DFT results

[ωB97M-V/SMD//B3LYP-D4] aqueous cleavage of the Si-O bond of Si(OH)-O at a corner of the cube Si8O12, whose other corners bear H (a cluster model of SiO2) by HF with H3O⁺, associative route in 1 M pre-associated etchant with 3 extra explicit solvent waters (remark: this method missed its lab check; the change with temperature is unreliable): Gibbs energy barrier at 80 °C (largest rise from the reactants or any minimum reached first) = 95.2 kJ/mol, log10 of the Eyring rate per bond in s⁻¹ (80 °C, 1 mol/L of preassociated etchant) = -1.2
[ωB97M-V/SMD//B3LYP-D4] Si–N bond cleavage by HF together with H₃O⁺ in the silicon nitride cluster model Si(NHSiH₃)₂(OH)-NHSiH₃ in aqueous solution, associative route in 1 M pre-associated etchant with 3 extra explicit solvent waters (remark: this method missed its lab check; the change with temperature is unreliable; ωB97M-V's Si-N barriers are far below those from measured etch rates): Gibbs energy barrier at 80 °C (largest rise from the reactants or any minimum reached first) = 39.3 kJ/mol, log10 of the Eyring rate per bond in s⁻¹ (80 °C, 1 mol/L of preassociated etchant) = 7.1
[ωB97M-V/SMD//B3LYP-D4] P–O cleavage reaction of PH(O)(OCH₂CH₃)-OCH₂CH₃ with OH⁻ (solvent: water), 3 additional explicit water molecules, 1 M etchant, associative mechanism (remark: this method missed its lab check; the change with temperature is unreliable): Gibbs energy barrier at 80 °C (largest rise from the reactants or any minimum reached first) = 77.3 kJ/mol, log10 of the Eyring rate per bond in s⁻¹ (80 °C, 1 mol/L of etchant) = 1.4
[ωB97M-V/SMD//B3LYP-D4] Si–O bond cleavage in Si(OSiH₃)F₂-OSiH₃ (a cluster model of SiO₂) by aqueous NH₂OH attacking through its O atom, 3 additional explicit water molecules, 1 M etchant, associative mechanism (remark: this method missed its lab check; the change with temperature is unreliable): Gibbs energy barrier at 80 °C (largest rise from the reactants or any minimum reached first, even off the path) = 63.3 kJ/mol, log10 of the Eyring rate per bond in s⁻¹ (80 °C, 1 mol/L of etchant) = 3.5
[ωB97M-V/SMD//B3LYP-D4] Si–Cl cleavage reaction of SiCl₂(OH)-Cl with HF₂⁻ in water, 3 additional explicit water molecules, 1 M etchant, associative mechanism (remark: this method missed its lab check; the change with temperature is unreliable): Gibbs energy barrier at 80 °C (largest rise from the reactants or any minimum reached first) = 40.8 kJ/mol, log10 of the Eyring rate per bond in s⁻¹ (80 °C, 1 mol/L of etchant) = 6.8
[ωB97M-V/SMD//B3LYP-D4] breaking of the Si-N bond in a cluster model of SiCN, Si(NH₂)₃-NHCH₃, on reaction with F⁻ in the aqueous phase, 3 additional explicit water molecules, 1 M etchant, associative mechanism (remark: this method missed its lab check; the change with temperature is unreliable; ωB97M-V's Si-N barriers are far below those from measured etch rates): Gibbs energy barrier at 80 °C (largest rise from the reactants or any minimum reached first) = 85.9 kJ/mol, log10 of the Eyring rate per bond in s⁻¹ (80 °C, 1 mol/L of etchant) = 0.2
[ωB97M-V/SMD//B3LYP-D4] aqueous H₂O₂ oxidation, with HF participating, of the Si–Ge bond in a cluster mimicking SiGe (SiH₂(GeH₃)-GeH₃), 3 additional explicit water molecules, 1 M preassociated etchant, single-step oxidation (remark: this method missed its lab check; the change with temperature is unreliable; ωB97M-V's barriers for Ge and SiGe are far above those from measured etch rates): Gibbs energy barrier at 80 °C (largest rise from the reactants or any minimum reached first) = 142.7 kJ/mol, log10 of the Eyring rate per bond in s⁻¹ (80 °C, 1 mol/L of preassociated etchant) = -8.2
[ωB97M-V/SMD//B3LYP-D4] the aqueous cleavage of the Si-N bond of Si(OH)3-N(SiH3)2 (a cluster model of silicon nitride) by HCl, 3 further explicit waters, etchant at 1 mol/L, its parts already together, direct path with no adduct (remark: this method missed its lab check; the change with temperature is unreliable; ωB97M-V's Si-N barriers are far below those from measured etch rates): Gibbs energy barrier at 80 °C (largest rise from the reactants or any minimum reached first) = 64.0 kJ/mol, log10 of the Eyring rate per bond in s⁻¹ (80 °C, 1 mol/L of preassociated etchant) = 3.4
[ωB97M-V/SMD//B3LYP-D4] breaking of the Si-N bond in a cluster model of SiCN, Si(CH₃)(OH)₂-NHSiH₃, on reaction with F⁻ in the aqueous phase, 3 additional explicit water molecules, 1 M etchant, associative mechanism (remark: this method missed its lab check; the change with temperature is unreliable; ωB97M-V's Si-N barriers are far below those from measured etch rates): Gibbs energy barrier at 80 °C (largest rise from the reactants or any minimum reached first) = 90.8 kJ/mol, log10 of the Eyring rate per bond in s⁻¹ (80 °C, 1 mol/L of etchant) = -0.6
[ωB97M-V/SMD//B3LYP-D4] Si-Si bond cleavage in Si(SiH₃)₂(OH)-SiH₃ (a cluster model of silicon) by HF in aqueous solution, 6 additional explicit water molecules, 1 M etchant, associative mechanism (remark: this method missed its lab check; the change with temperature is unreliable): Gibbs energy barrier at 80 °C (largest rise from the reactants or any minimum reached first) = 104.4 kJ/mol, log10 of the Eyring rate per bond in s⁻¹ (80 °C, 1 mol/L of etchant) = -2.6
[ωB97M-V/SMD//B3LYP-D4] Si-Ge scission by HO₂⁻(aq) (no O-O scission in the anion, SiGe modeled as the cluster Si(GeH₃)(OH)₂-GeH₃), 3 additional explicit water molecules, 1 M etchant, associative mechanism (remark: this method missed its lab check; the change with temperature is unreliable; ωB97M-V's barriers for Ge and SiGe are far above those from measured etch rates): Gibbs energy barrier at 80 °C (largest rise from the reactants or any minimum reached first) = 36.8 kJ/mol, log10 of the Eyring rate per bond in s⁻¹ (80 °C, 1 mol/L of etchant) = 7.4
[ωB97M-V/SMD//B3LYP-D4] the aqueous oxidation of the Si-Sn bond of SiH2(OH)-SnH3 (a cluster model of SiGeSn) by HO2⁻, 3 further explicit waters, etchant at 1 mol/L, multistep oxidation (remark: this method missed its lab check; the change with temperature is unreliable): Gibbs energy barrier at 80 °C (largest rise from the reactants or any minimum reached first) = 39.7 kJ/mol, log10 of the Eyring rate per bond in s⁻¹ (80 °C, 1 mol/L of etchant) = 7.0
[ωB97M-V/SMD//B3LYP-D4] hydrolysis of the Si–C bond of SiF₃-CH₃ (a low-k organosilicate cluster model) in aqueous solution, associative pathway in pure water, 3 extra explicit H2O (remark: this method missed its lab check; the change with temperature is unreliable): Gibbs energy barrier at 80 °C (largest rise from the reactants or any minimum reached first) = 162.2 kJ/mol, log10 of the Eyring rate per bond in s⁻¹ (80 °C, in pure water) = -11.1, Gibbs energy barrier at 160 °C (largest rise from the reactants or any minimum reached first) = 175.9 kJ/mol, log10 of the Eyring rate per bond in s⁻¹ (160 °C, in pure water) = -8.3
[ωB97M-V/SMD//B3LYP-D4] Si-O bond breaking by H2O in the water-solvated Si(OH)₂F-OSiH₃ cluster model of SiO₂, associative pathway in pure water, 3 extra explicit H2O (remark: this method missed its lab check; the change with temperature is unreliable): Gibbs energy barrier at 80 °C (largest rise from the reactants or any minimum reached first) = 61.4 kJ/mol, log10 of the Eyring rate per bond in s⁻¹ (80 °C, in pure water) = 3.8, Gibbs energy barrier at 160 °C (largest rise from the reactants or any minimum reached first) = 75.6 kJ/mol, log10 of the Eyring rate per bond in s⁻¹ (160 °C, in pure water) = 3.8
[ωB97M-V/SMD//B3LYP-D4] aqueous Hf–N bond cleavage by H2O in Hf(OH)₃-NHHf(OH)₃ (oxidized Hf nitride surface cluster), 3 extra explicit H2O, pure water, hydrolysis reaction (remark: this method missed its lab check; the change with temperature is unreliable; the metal has fewer neighbors than in many solids, so may react far more easily than its film; the metal may hold too few waters; ωB97M-V's barriers on metals are below measured ones; forms with a further bridge, which can be much lower, were left out): Gibbs energy barrier at 80 °C (largest rise from the reactants or any minimum reached first) = 49.5 kJ/mol, log10 of the Eyring rate per bond in s⁻¹ (80 °C, in pure water) = 5.5, Gibbs energy barrier at 160 °C (largest rise from the reactants or any minimum reached first) = 48.9 kJ/mol, log10 of the Eyring rate per bond in s⁻¹ (160 °C, in pure water) = 7.1
[ωB97M-V/SMD//B3LYP-D4] aqueous cleavage of the Sn-O bond of Sn(OH)3-OZn(OH)(H2O)2 (a cluster model of an oxide of In, Ga, Zn or Sn, such as IGZO or ITO) by H2O2 (keeping its O-O bond), 3 additional explicit water molecules, 1 M etchant, pathway in which the metal first binds the incoming group (remark: this method missed its lab check; the change with temperature is unreliable; another path, with a much lower barrier, may be taken instead; the metal has fewer neighbors than in many solids, so may react far more easily than its film; the metal may hold too few waters; ωB97M-V's barriers on metals are below measured ones; forms with a further bridge, which can be much lower, were left out): Gibbs energy barrier at 80 °C (largest rise from the reactants or any minimum reached first) = 62.6 kJ/mol, log10 of the Eyring rate per bond in s⁻¹ (80 °C, 1 mol/L of etchant) = 3.6
[ωB97M-V/SMD//B3LYP-D4] the aqueous cleavage of the Si-N bond of Si(NH2)3-NHBH2 (a cluster model of SiBN) by OH⁻, 3 further explicit waters, etchant at 1 mol/L, associative path (remark: this method missed its lab check; the change with temperature is unreliable; ωB97M-V's Si-N barriers are far below those from measured etch rates): Gibbs energy barrier at 80 °C (largest rise from the reactants or any minimum reached first) = 80.3 kJ/mol, log10 of the Eyring rate per bond in s⁻¹ (80 °C, 1 mol/L of etchant) = 1.0
[ωB97M-V/SMD//B3LYP-D4] the aqueous cleavage of the Mo-O bond of MoO2(OH)-OMoO2OH (a cluster model of MoO3) by HO2⁻ (keeping its O-O bond), 3 further explicit waters, etchant at 1 mol/L, a path on which the metal first binds the new group (remark: this method missed its lab check; the change with temperature is unreliable; the vibrations don't confirm a saddle; the metal has fewer neighbors than in many solids, so may react far more easily than its film; the metal may hold too few waters; ωB97M-V's barriers on metals are below measured ones; forms with a further bridge, which can be much lower, were left out): Gibbs energy barrier at 80 °C (largest rise from the reactants or any minimum reached first) = 49.8 kJ/mol, log10 of the Eyring rate per bond in s⁻¹ (80 °C, 1 mol/L of etchant) = 5.5
[ωB97M-V/SMD//B3LYP-D4] aqueous cleavage of the Si-Cl bond of Si(OSiH3)2(OH)-Cl (a cluster model of SiO2 with leftover Cl) by water (helped by HF), 3 additional explicit water molecules, 1 M etchant, associative mechanism (remark: this method missed its lab check; the change with temperature is unreliable): Gibbs energy barrier at 80 °C (largest rise from the reactants or any minimum reached first) = 58.4 kJ/mol, log10 of the Eyring rate per bond in s⁻¹ (80 °C, 1 mol/L of etchant) = 4.2
[ωB97M-V/SMD//B3LYP-D4] aqueous cleavage of the Si-As bond of SiH2(OH)-AsH2 (a cluster model of arsenic-doped silicon) by OH⁻, 3 additional explicit water molecules, 1 M etchant, associative mechanism (remark: this method missed its lab check; the change with temperature is unreliable): Gibbs energy barrier at 80 °C (largest rise from the reactants or any minimum reached first) = 53.8 kJ/mol, log10 of the Eyring rate per bond in s⁻¹ (80 °C, 1 mol/L of etchant) = 4.9
[ωB97M-V/SMD//B3LYP-D4] the aqueous cleavage of the Si-N bond of Si(OSiH3)2(OH)-NHSiH3 (a cluster model of silicon oxynitride) by acid hydrolysis with H3O⁺, 3 further explicit waters, etchant at 1 mol/L, associative path (remark: this method missed its lab check; the change with temperature is unreliable; ωB97M-V's Si-N barriers are far below those from measured etch rates): Gibbs energy barrier at 80 °C (largest rise from the reactants or any minimum reached first) = 59.1 kJ/mol, log10 of the Eyring rate per bond in s⁻¹ (80 °C, 1 mol/L of etchant) = 4.1, Gibbs energy barrier at 160 °C (largest rise from the reactants or any minimum reached first) = 75.5 kJ/mol, log10 of the Eyring rate per bond in s⁻¹ (160 °C, 1 mol/L of etchant) = 3.8
[ωB97M-V/SMD//B3LYP-D4] aqueous reaction in which the HO₂⁻ anion oxidizes the germanium–silicon bond of the SiGe model cluster GeH(SiH₃)₂-SiH₃, reactants plus 3 explicit H2O, etchant conc. 1 M, multistep oxidative route (remark: this method missed its lab check; the change with temperature is unreliable; ωB97M-V's barriers for Ge and SiGe are far above those from measured etch rates): Gibbs energy barrier at 80 °C (largest rise from the reactants or any minimum reached first) = 48.6 kJ/mol, log10 of the Eyring rate per bond in s⁻¹ (80 °C, 1 mol/L of etchant) = 5.7
[ωB97M-V/SMD//B3LYP-D4] reaction in which H₂PO₄⁻ cleaves the Ti–N bond of Ti(OH)₃-NHTi(OH)₃, a model fragment of an oxidised titanium nitride surface, in an aqueous medium, 3 additional explicit water molecules, 1 M etchant, pathway in which the metal first binds the incoming group (remark: this method missed its lab check; the change with temperature is unreliable; the metal has fewer neighbors than in many solids, so may react far more easily than its film; the metal may hold too few waters; ωB97M-V's barriers on metals are below measured ones; forms with a further bridge, which can be much lower, were left out): Gibbs energy barrier at 80 °C (largest rise from the reactants or any minimum reached first) = 33.3 kJ/mol, log10 of the Eyring rate per bond in s⁻¹ (80 °C, 1 mol/L of etchant) = 7.9, Gibbs energy barrier at 160 °C (largest rise from the reactants or any minimum reached first) = 32.5 kJ/mol, log10 of the Eyring rate per bond in s⁻¹ (160 °C, 1 mol/L of etchant) = 9.0
[ωB97M-V/SMD//B3LYP-D4] Ge-Ge bond-breaking step in germanium etching by aqueous F⁻ (cluster model GeH(GeH₃)F-GeH₃), 3 additional explicit water molecules, 1 M etchant, associative mechanism (remark: this method missed its lab check; the change with temperature is unreliable; ωB97M-V's barriers for Ge and SiGe are far above those from measured etch rates): Gibbs energy barrier at 80 °C (largest rise from the reactants or any minimum reached first) = 137.1 kJ/mol, log10 of the Eyring rate per bond in s⁻¹ (80 °C, 1 mol/L of etchant) = -7.4
[ωB97M-V/SMD//B3LYP-D4] OH⁻-mediated Si–Ge bond scission in the SiGe model cluster SiH₂(OH)-GeH₃ in water, 3 additional explicit water molecules, 1 M etchant, associative mechanism (remark: this method missed its lab check; the change with temperature is unreliable; ωB97M-V's barriers for Ge and SiGe are far above those from measured etch rates): Gibbs energy barrier at 80 °C (largest rise from the reactants or any minimum reached first) = 61.9 kJ/mol, log10 of the Eyring rate per bond in s⁻¹ (80 °C, 1 mol/L of etchant) = 3.7
[ωB97M-V/SMD//B3LYP-D4] the aqueous cleavage of the Si-N bond of Si(NH2)3-N(SiH3)2 (a cluster model of silicon nitride) by HO2⁻ (keeping its O-O bond), 3 further explicit waters, etchant at 1 mol/L, associative path (remark: this method missed its lab check; the change with temperature is unreliable; ωB97M-V's Si-N barriers are far below those from measured etch rates): Gibbs energy barrier at 80 °C (largest rise from the reactants or any minimum reached first) = 84.6 kJ/mol, log10 of the Eyring rate per bond in s⁻¹ (80 °C, 1 mol/L of etchant) = 0.3
[ωB97M-V/SMD//B3LYP-D4] H₃PO₄-mediated Sc–N bond scission in the ScN model cluster Sc(OH)₂(H₂O)-NHSc(OH)₂(H₂O) in water, 3 additional explicit water molecules, 1 M etchant, pathway in which the metal first binds the incoming group (remark: this method missed its lab check; the change with temperature is unreliable; rough, as its top isn't a saddle; the metal has fewer neighbors than in many solids, so may react far more easily than its film; the metal may hold too few waters; ωB97M-V's barriers on metals are below measured ones; forms with a further bridge, which can be much lower, were left out): Gibbs energy barrier at 80 °C (largest rise from the reactants or any minimum reached first) = 54.4 kJ/mol, log10 of the Eyring rate per bond in s⁻¹ (80 °C, 1 mol/L of etchant) = 4.8, Gibbs energy barrier at 160 °C (largest rise from the reactants or any minimum reached first) = 54.7 kJ/mol, log10 of the Eyring rate per bond in s⁻¹ (160 °C, 1 mol/L of etchant) = 6.4
[ωB97M-V/SMD//B3LYP-D4] aqueous cleavage of the Si-H bond of Si-H at a corner of a ten-atom cage cut from silicon and capped with H, as on a (111) face (a cluster model of silicon) by OH⁻, 3 additional explicit water molecules, 1 M etchant, associative mechanism (remark: this method missed its lab check; the change with temperature is unreliable): Gibbs energy barrier at 80 °C (largest rise from the reactants or any minimum reached first) = 109.4 kJ/mol, log10 of the Eyring rate per bond in s⁻¹ (80 °C, 1 mol/L of etchant) = -3.3
[ωB97M-V/SMD//B3LYP-D4] reaction in water of the HF₂⁻ anion with the silicon nitride model compound Si(NH₂)₂(OH)-NHSiH₃ to break the Si–N bond, 3 additional explicit water molecules, 1 M etchant, associative mechanism (remark: this method missed its lab check; the change with temperature is unreliable; probably overstates the barrier, as another protonated group would leave first; ωB97M-V's Si-N barriers are far below those from measured etch rates): Gibbs energy barrier at 80 °C (largest rise from the reactants or any minimum reached first) = 83.1 kJ/mol, log10 of the Eyring rate per bond in s⁻¹ (80 °C, 1 mol/L of etchant) = 0.6
[ωB97M-V/SMD//B3LYP-D4] the aqueous cleavage of the Si-O bond of Si(OSiH3)2(CH3)-OSiH3 (a cluster model of a low-k organosilicate) by HF with H3O⁺, 3 further explicit waters, etchant at 1 mol/L, its parts already together, direct path with no adduct (remark: this method missed its lab check; the change with temperature is unreliable): Gibbs energy barrier at 80 °C (largest rise from the reactants or any minimum reached first) = 93.9 kJ/mol, log10 of the Eyring rate per bond in s⁻¹ (80 °C, 1 mol/L of preassociated etchant) = -1.0
[ωB97M-V/SMD//B3LYP-D4] Y–O bond scission in Y(OH)F(H₂O)-OY(OH)₂(H₂O), a molecular model of Y₂O₃, via acidic hydrolysis with H₃O⁺ in water, 3 more waters included explicitly, 1 mol dm⁻³ etchant, proceeds by hydrolysis (remark: this method missed its lab check; the change with temperature is unreliable; the metal has fewer neighbors than in many solids, so may react far more easily than its film; the metal may hold too few waters; ωB97M-V's barriers on metals are below measured ones; forms with a further bridge, which can be much lower, were left out): Gibbs energy barrier at 80 °C (largest rise from the reactants or any minimum reached first) = 45.8 kJ/mol, log10 of the Eyring rate per bond in s⁻¹ (80 °C, 1 mol/L of etchant) = 6.1, Gibbs energy barrier at 160 °C (largest rise from the reactants or any minimum reached first) = 48.4 kJ/mol, log10 of the Eyring rate per bond in s⁻¹ (160 °C, 1 mol/L of etchant) = 7.1
[ωB97M-V/SMD//B3LYP-D4] aqueous cleavage of the Si-O bond of Si(CH3)3-OSi(OH)3 (a cluster model of a silylated oxide or low-k film) by water (helped by HF), 3 extra explicit H2O, [etchant] = 1 M, direct route, no adduct (remark: this method missed its lab check; the change with temperature is unreliable): Gibbs energy barrier at 80 °C (largest rise from the reactants or any minimum reached first) = 115.2 kJ/mol, log10 of the Eyring rate per bond in s⁻¹ (80 °C, 1 mol/L of etchant) = -4.2